Compound & Symmetry & Case & Theory & Result \\
\hline
FeCo2Ni & Pmm2 & - & MACE-MPA-0 (machine-learned potential) & min. optical phonon freq. at Γ (imag. as negative) 102.3 cm^-1 \\
ordered AlP$_{0.5}$As$_{0.25}$Sb$_{0.25}$ & P$\bar{4}$2m & - & GFN1-xTB (tight binding) & min. optical phonon freq. at Γ (imag. as negative) 51.26 cm^-1 \\
Sc2O2Se & I-4m2 & - & SevenNet-0 (machine-learned potential) & min. optical phonon freq. at Γ (imag. as negative) 66.88 cm^-1 \\
zirconium nickel stannide half-Heusler & - & ε$_{biax}$ = +2% in the (001) plane, all other strains zero & LDA & min. optical phonon freq. at Γ (imag. as negative) 185.6 cm^-1 \\
Al2BN3 & - & sheet, +2% biaxial strain in its plane & PBEsol & min. optical phonon freq. at Γ (imag. as negative) 217.2 cm^-1 \\
AsHgSe$_{2}$ & R$\bar{3}$m & - & PBE & min. optical phonon freq. at Γ (imag. as negative) 58.29 cm^-1 \\
IrMoSi & F$\bar{4}$3m & - & PET-OMat-S (machine-learned potential) & min. optical phonon freq. at Γ (imag. as negative) 235.8 cm^-1 \\
Mg2CdPAs & P3m1 & +1.2% biaxial strain in the (0001) plane & PBE & min. optical phonon freq. at Γ (imag. as negative) 102.8 cm^-1 \\
ordered CaCl$_{1.5}$Br$_{0.5}$ & P3m1 & - & PBE+D3(BJ) & min. optical phonon freq. at Γ (imag. as negative) 28.92 cm^-1; direction-averaged optical dielectric constant 2.907 \\
ordered Sc$_{0.6}$In$_{0.4}$N & C2/m & - & PET-OMat-S+D3(BJ) (machine-learned potential) & min. optical phonon freq. at Γ (imag. as negative) 115.9 cm^-1 \\
ordered Cd$_{0.5}$Hg$_{0.5}$S & R3m & +1% strain applied along the [11$\bar{2}$0] axis & PET-MAD-S 1.6 (machine-learned potential) & min. optical phonon freq. at Γ (imag. as negative) 25.90 cm^-1 \\
AgAl$_{2}$Co & P4/mmm & - & PET-OMat-S (machine-learned potential) & min. optical phonon freq. at Γ (imag. as negative) 81.38 cm^-1 \\